| Formula | Symmetry | Case | Method | Remark | Result |
|---|---|---|---|---|---|
| 4H-carborundum | - | complex of Cl replacing C and P replacing Si, 4H polytype, charge 0, on the C site with 4 Si at 1.88 to 1.90 Å and the Si site with 4 C at 1.89 to 1.90 Å, atom: P with 3 C at 1.81 Å and 3 Si at 2.47 Å, part of the defect | PBEsol ΔSCF on r²SCAN geometries | such values missed their lab check, which had only other elements | P 2p XPS chemical shift vs. P on the Si site (q = +1) -1.84 eV |
| disilicon dinitride oxide | Cmc21, #36 | complex of P replacing Si and P replacing Si, charge 0, atom: P with 1 O at 1.61 Å and 2 N at 1.76 to 1.78 Å, part of the defect | HSE06 ΔSCF on r²SCAN geometries | such values missed their lab check, which had only other elements | P 2p XPS chemical shift vs. P on the Si site (q = +1) -3.31 eV |
| cubic indium(III) phosphide | F-43m, #216 | complex of Sn replacing In and a P vacancy defect, charge +2, atom: P with 3 In at 2.57 to 2.59 Å and 1 Sn at 2.61 Å, 2.6 Å from the defect | r²SCAN ΔSCF | such values missed their lab check, which had only other elements; one k-point can split like atoms by about 0.3 eV | P 2p core-electron binding energy shift (ΔCEBE) relative to the pristine lattice 0.48 eV; initial-state component of the phosphorus 2p XPS chemical shift, referenced to the defect-free host 0.55 eV; final-state contribution to the P 2p core-level shift relative to the perfect crystal -0.07 eV |
| α-quartz germanium oxide | P3121, #152 | complex of P replacing Ge and a Ge vacancy defect, charge -3, atom: P with 4 O at 1.47 to 1.60 Å, part of the defect | r²SCAN ΔSCF | such values missed their lab check, which had only other elements | P 2p XPS chemical shift vs. P on the Ge site (q = +1) -3.62 eV; P 2p initial-state CLS vs. P_Ge (q = +1) -3.67 eV; final-state relaxation contribution to the P 2p BE shift (reference: P on the Ge sublattice at charge +1) 0.05 eV |
| zinc-blende gallium(III) phosphide | F-43m, #216 | Re replacing Ga, charge 0, atom: P with 1 Re at 2.29 Å and 3 Ga at 2.38 to 2.39 Å, 2.3 Å from the defect | r²SCAN ΔSCF | such values missed their lab check, which had only other elements; one k-point can split like atoms by about 0.3 eV | P 2p core-electron binding energy shift (ΔCEBE) relative to the pristine lattice 0.07 eV; initial-state component of the phosphorus 2p XPS chemical shift, referenced to the defect-free host 0.09 eV; final-state contribution to the P 2p core-level shift relative to the perfect crystal -0.02 eV |